DFT results

According to DFT (r2SCAN), the point defect O_N (next to 3 Mo and 3 Ti) in Mo2N4RuTi in #164 (site fraction 1/16) has a lattice constant a of 2.867 Å, a lattice constant c of 11.14 Å, a mean distance from the doped site to its 6 nearest neighbours of 2.210 Å and a change in volume per atom of 0.561 %.

At the DFT (r2SCAN) level, a (010)-oriented Fe2Pt5Rh2 surface in #69 (thickness t = 11.4 Å) shows a density of states within about 0.2 eV of the Fermi level of 0.779 states/eV per atom, a spin polarisation near the Fermi level of -21.62 % and a largest spin moment on one atom of 3.437 μB.

At the DFT (PBEsol) level, the (11-20) surface of PdSe (palladium monoselenide) in #160 (thickness t = 21.2 Å) shows a surface energy of 0.57 J/m2.

At the DFT (PBEsol) level, the point defect Fe_V in Nb2VW in #123 (site fraction 1/8) (remark: not the ground state; doubtful) shows a substitution energy of -0.27 eV.